Simulation summary

Task: estimate the HISS result for Mn3Co4Ge (I4/mmm) (+1.6% biaxial strain in the (100) plane).
Answer: electronic density of states near the Fermi level (within about 0.2 eV) 0.278 states/eV per atom, near-E_F spin polarization -22.57 % and maximum spin magnetic moment on a single atom 4.306 Bohr magnetons

Task: estimate the LDA result for A15 Mo₃Ge.
Answer: average volume per atom 14.5 Å³ per atom

Q: What does r²SCAN give for L21 MnPd₂In (+0.75% (001) biaxial strain)?
A: The lowest optical phonon frequency at Γ (imaginary shown as negative) is 109.8 cm^-1.

Task: estimate the PBEsol result for PdTeSe (P3m1, #156).
Answer: electronic density of states near the Fermi level (within about 0.2 eV) 0.450 states/eV per atom, average band velocity magnitude at E_F 5.900 10⁵ m/s, intraband plasma frequency ω_p (isotropic average) 5.316 eV, ħω_p,ab 5.564 eV, ħω_p,c 4.782 eV and directionally averaged resistivity–mean free path product 13.31 10⁻¹⁶ Ω m²

Task: estimate the rSCAN result for NaMgTlF₄ (I4mm, #107).
Answer: m_e* 0.56 m_e

Q: What does HSE06 give for Mg₄PdAg₂ (R3̄m, #166) (remark: doubtful: it includes the strain energy of another functional's geometry)?
A: The formation energy is -0.34 eV per atom.

Q: What does HSE06 give for Sr₆Te₅Se (C2/m, #12)?
A: The m_h* (harmonic average over directions) is 0.373 m_e.

Task: estimate the PET-OMAD-S (machine-learned potential) result for Cd3Pt4Hg (I4/mmm).
Answer: formation energy -0.26 eV per atom

Q: What does r²SCAN give for ZrTaAs2 (P-6m2)?
A: The formation energy is -0.81 eV per atom.

Task: estimate the SevenNet-0 (machine-learned potential) result for NiCrF₆ (R3̄, #148) (remark: not the ground state).
Answer: average volume per atom 13.3 Å³ per atom

Q: What does SCAN give for Ba₂AuAl₇ (P4̄m2, #115)?
A: The formation energy is -0.41 eV per atom.

Q: What does PBEsol give for InAl₃P₂Sb₂ (Cm, #8) (-2% (001) biaxial strain)?
A: The strain-induced change in total energy is 7.114 meV per atom and the avg. in-plane stress (+ = tension) is -2.266 GPa.

Task: estimate the MS-B86bl result for Ga₃AlPAs₃ (Amm2, #38) ((001) biaxial strain, ε_∥ = +1.5%, ε_⊥ = 0).
Answer: calculated energy gap 0.88 eV

Task: estimate the PET-OMat-S (machine-learned potential) result for Nb₂ZnC (P6₃/mmc, #194) (+1% (101̄0) biaxial strain).
Answer: lowest optical phonon frequency at Γ (imaginary shown as negative) 55.41 cm^-1

Task: estimate the HSE06 result for Ag₂MnZrSe₄ (Fmm2, #42).
Answer: formation energy -0.83 eV per atom

Q: What does SevenNet-0 (machine-learned potential) give for tetragonal AgInS₂ (+2% strain applied along the [100] axis)?
A: The lowest optical phonon frequency at Γ (imaginary shown as negative) is 33.61 cm^-1.

Task: estimate the HSE06 result for Be₂Zn₃CdSe₂Te₄ (C2, #5).
Answer: calculated energy gap 2.20 eV

Task: estimate the WC result for Ba₅SeS₃Te (Cm, #8) (remark: doubtful).
Answer: m_h* (harmonic average over directions) 0.531 m_e

Q: What does PBEsol give for Mg₃SeTe₂ (I4̄m2, #119)?
A: The lowest optical phonon frequency at Γ (imaginary shown as negative) is 46.03 cm^-1, the average high-frequency dielectric constant is 5.385, the orientationally averaged refractive index in the long-wavelength limit is 2.321 and the linear birefringence (e-ray index minus o-ray index) is 0.008.

Q: What does r2SCAN+D3(BJ)-ATM give for NbTiSb (P4/nmm, #129)?
A: The formation energy is -0.32 eV per atom.

Task: estimate the PET-OMat-S (machine-learned potential) result for FeV (Pm-3m) (-3% biaxial strain in the (001) plane, other dimensions held) (remark: without LO-TO splitting).
Answer: maximum zone-center phonon frequency (no LO-TO splitting) 245 cm^-1

Q: What does LDA give for V₂CrMo₂ (I4mm, #107) (remark: doubtful: it includes the strain energy of another functional's geometry)?
A: The energy relative to the composition-weighted average of V₂Cr₃ and V₂Mo₃ in their I4/mmm forms is 30.16 meV per atom.

Task: estimate the r2SCAN+rVV10 result for NbIrCo₄ (F4̄3m, #216).
Answer: calculated energy gap 0.00 eV

Q: What does r²SCAN give for Zn2Ge2P3Sb (C2) (-2.4% uniaxial strain along [010])?
A: The average volume per atom is 21.6 Å³ per atom.